PBE0-D3(BJ) on r2SCAN+rVV10 geometries predicts that the reaction Na-O + HF → Na-F + H-O of one molecule with one Na-O bond in Na2Si2O5 (amorphous) (at one 2.2 Å bond picked for a low transition state and for a low product, with the attacked Na bonded to 3 O, and the leaving O to 1 Si and 2 Na at angles of 87° and 145° to the bond) (remark: the same calculation in r2SCAN+rVV10 missed its lab check on reaction energies; a learned potential made the glass; other bonds change too; the search is unsure in glasses with a metal; the molecule falls apart with no barrier) has a reaction energy relative to the gas-phase molecule and the pristine glass (negative = exothermic) of -1.95 eV.

HSE06-D3(BJ)//r2SCAN+rVV10 predicts that the reaction O-WCl5* + H → O-WCl4* + HCl (ligand's removal by a hydrogen atom; following O-H* + WCl6 → O-WCl5* + HCl; the grafted W is bonded to one O of the surface) on (101)-oriented alpha-cristobalite SiO2 with a silanol number of 4.9 OH/nm2 (all single silanols) (1.63 nm² cell) (remark: not checked against measurements) has a final-state energy with the by-product desorbed, referenced to the isolated reactants of -2.29 eV.

r2SCAN+rVV10//rev-vdW-DF2 predicts that the decomposition step of surface-bound cyclic C(CHCH)CH(O)CHCHCH to cyclic C(CHC)CH(O)CHCHCH plus adsorbed H on Rh(100) (remark: not checked against measurements) has a reaction energy relative to isolated adsorbed species, without coadsorbate interactions of -0.13 eV.

r2SCAN+rVV10//rev-vdW-DF2 predicts that CH3NC(CH2)NCH3* dissociation to CH3NCNCH3* and CH2* on the Si-terminated CoSi2(111) surface at a precoverage of 5.4 Cl nm⁻² (1.12 nm² cell) (remark: not checked against measurements; the surface itself rearranges; the layer rearranges into a lower form than its reference; the layer has a lower arrangement that the search missed) has a reaction energy relative to isolated adsorbed species, without coadsorbate interactions of -0.39 eV.

ωB97M-V//r2SCAN+rVV10 predicts that the ligand transfer F* + SiCl4 → Cl* + SiFCl3, which hands Cl to a top Al atom (originally bonded to 3 O and 3 F; already with 2 Cl in place of as many F) on fluorinated α-Al2O3(0001), θ(F) = 15.3 nm⁻² (1.37 nm² cell) (remark: not checked against measurements; a state may be metastable) has an overall reaction energy for the lowest-energy surface structure found, separated reactants to separated products of 0.81 eV.

r2SCAN+rVV10//rev-vdW-DF2 gives the reaction HCO* → CH* + O* on Si-terminated HfSi(210) (axes b < c < a) (remark: not checked against measurements) a reaction energy relative to isolated adsorbed species, without coadsorbate interactions of -1.71 eV.

RPBE//r2SCAN+rVV10 gives the etch step *RuO2Cl + *Cl → RuO2Cl2(g) (the Ru is an adatom, and takes Cl from the terrace) on Ru(10-10) with a terrace Cl coverage of 6.5 nm⁻² (0.92 nm² cell) (remark: not checked against measurements; its electronic state is in doubt; r2SCAN+rVV10's magnetism here may be an artefact; the product is barely a minimum) a ΔE_r for forming the adsorbed products, before they desorb of 1.00 eV and an E_des of the gaseous product of 1.95 eV.

optB88-vdW//rev-vdW-DF2 predicts that the dissociation step *Ir(CH2CHCH2)2(CH2CHCH) → *Ir(CH2CHCH2)2 + *CH2CHCH on the (100) facet of Ir (remark: this method puts whole depositions too far uphill) has a reaction energy relative to isolated adsorbed species, without coadsorbate interactions of -0.66 eV.

r2SCAN+rVV10//rev-vdW-DF2 gives dissociation of adsorbed SiH3Cl into SiH2Cl* and H* on the Ni/Si-terminated (111) surface of NiSi at an EtCp precoverage of 1.9 nm⁻² (1.54 nm² cell) (remark: not checked against measurements; an adsorbed state may be short-lived) a reaction energy relative to isolated adsorbed species, without coadsorbate interactions of -1.15 eV.

RPBE//rev-vdW-DF2 gives the reaction Al(CH3CH(CH2)CH3)3Cl* + NiCl* → Al(CH3CH(CH2)CH3)2Cl* + Ni(CH3CH(CH2)CH3)Cl* on Al-terminated Ni2Al3(10-11) (remark: this method puts whole depositions too far uphill) a reaction energy relative to isolated adsorbed species, without coadsorbate interactions of -0.21 eV.

r2SCAN+rVV10//rev-vdW-DF2 predicts that the reaction of adsorbed Ni(CH3)Cl with adsorbed H to form adsorbed NiCl and adsorbed CH4 on the Al-terminated (100) facet of NiAl (remark: this method puts whole depositions too far uphill) has a reaction energy relative to isolated adsorbed species, without coadsorbate interactions of 0.72 eV.

r2SCAN+rVV10//rev-vdW-DF2 predicts that CH2CNHCH2* → CH2CNHCH* + H* on Ni(111) (remark: not checked against measurements) has a reaction energy relative to isolated adsorbed species, without coadsorbate interactions of -0.09 eV.

r2SCAN+rVV10 predicts that the reaction SiCl4(g) + H* → SiCl3* + HCl(g) (exchange with a surface group; the two bonds swap partners) at a surface Ge atom on hydrogen-passivated germanium (001) surface with 2×1 periodicity (2.56 nm² cell) (remark: not checked against measurements) has an energy change on going from the separated reactants to the separated products of 0.29 eV.

r2SCAN+rVV10 gives the reaction Al-O + H2O → Al-OH + H-O of one molecule with one Al-O bond in amorphous LaAlO3 (at one 1.78 Å bond picked as typical, with the attacked Al bonded to 4 O, and the leaving O to 2 Al and 1 La at angles of 114° and 122° to the bond) (remark: this method missed its lab check on reaction energies; a learned potential made the glass; other bonds change too; the search is unsure in glasses with a metal) a reaction energy relative to the gas-phase molecule and the pristine glass (negative = exothermic) of -0.08 eV.

optB88-vdW//rev-vdW-DF2 gives the reaction MoBr4* + H* → MoBr3* + HBr* on Si-terminated hexagonal MoSi2(10-11) (remark: this method puts whole depositions too far uphill; the surface itself rearranges) a reaction energy relative to isolated adsorbed species, without coadsorbate interactions of 0.97 eV.

rev-vdW-DF2 predicts that the reaction Hf(cyclo[CCHCHCHCH])(NH)Cl* → Hf(NH)Cl* + cyclo[CCHCHCHCH]* on Hf/N-terminated HfN(100) (remark: this method puts whole depositions too far uphill) has a reaction energy relative to isolated adsorbed species, without coadsorbate interactions of 1.18 eV.